formula & case & functional & remark & isotropic hyperfine parameter a for zirconium-91 [MHz] \\
\hline
baddeleyite (ZrO₂) & La-Cl pair (La_Zr–Cl_O), charge -1, spin 1/2, on the O site with 3 Zr at a mean 2.09 Å, about C1 symmetry, nucleus: Zr with 7 O at 2.06 to 2.30 Å, 3.09 Å from the atom with the most spin & r²SCAN on HSE06 geometries & hardly checked against measurements for such a metal; much of the isotropic part may be the PAW potential's error; the isotropic part is numerically unsure by about 3 MHz; the orbital term is left out, and may be large; the isotropic part lacks core polarization; in a test radical the isotropic part was over 25% off the all-electron value & 28.9 \\